When Sn impurity at the hcp Ru (10-12)[1-210] symmetric tilt GB (solute concentration per unit boundary area: 1.46 nm⁻²) is calculated with RPBE (remark: the same calculation in r2SCAN missed its lab check), the solute segregation energy from its most stable site in bulk Ru to the most favourable segregation site (negative for exothermic segregation) is -0.50 eV.